indium monobismuthide(100) slab (P4/nmm, tetragonal), 7.3 Å thick
functional: DFT-PBEsol
surface formation energy: 0.47 J/m2

InGa4P5 (I-4, tetragonal)
functional: DFT-PBEsol
calculated bandgap: 1.51 eV

ScN, (001) film, about 9 Å thick, with Y for the outermost Sc
functional: DFT (LDA)
WF: 2.56 eV

RuIr (P-6m2), (11-20) surface, 8.1 Å film
functional: DFT-PBEsol
WF: 4.85 eV

Sb2SeTe2 (Pm, monoclinic)
functional: DFT-PBE
formation energy per atom: -0.17 eV per atom

HgZnSe2 (P3m1, trigonal), Sb substituting for Se (Sb_{Se}) (next to 3 Hg and 1 Zn), 1 out of 16
functional: DFT-r2SCAN
substitution energy: 1.51 eV

Cu2InAlSe4 (I-4), neutral Cu vacancy (site 2 of 2), 32-atom cell, from the pure elements
functional: PET-MAD-S 1.6+D3(BJ) (machine-learned potential)
ΔEf: 0.16 eV

L12 Ni3Ga(111) slab, 4.1 Å thick
functional: DFT-PBE
WF: 4.89 eV